Zr4CuP (space group P4/mcc, #124), (001)-oriented surface, 4 Zr termination above CuP by r²SCAN → WF 3.94 eV
Y5Sb4S (space group I4/m), (110) surface, ending in Sb over Y by r²SCAN+rVV10 → WF 3.63 eV